At the BEEF-vdW level, a neutral Ni-on-Ti antisite in TiNiSi4 (C2/m) (36-atom cell, from the pure elements) (remark: doubtful: it includes the strain energy of another functional's geometry) shows a formation enthalpy of 1.76 eV.
At the DFT-PBEsol level, a neutral Cs vacancy in trigonal CsCu3S2 (cesium copper sulfide) (P-3m1) (36-atom cell, from the pure elements) shows a formation enthalpy of 3.16 eV.
At the DFT-HSE06 level, the neutral Mn self-interstitial in rhombohedral MnIn2SnO6 (manganese indium tin oxide) (R3) (40-atom cell, from the pure elements) (remark: doubtful: it includes the strain energy of another functional's geometry) shows a formation enthalpy of 3.57 eV.
At the PET-OMat-S+D3(BJ) (machine-learned potential) level, a neutral W vacancy (next to 4 S and 2 Se) in orthorhombic WSSe (Pmma) (24-atom cell, from the pure elements) shows a formation enthalpy of 5.56 eV.